formula; case; functional; net magnetic moment μ [μ_B/atom]
L12 GaFe₃; -1.5% uniaxial strain along [111]; WC; 1.66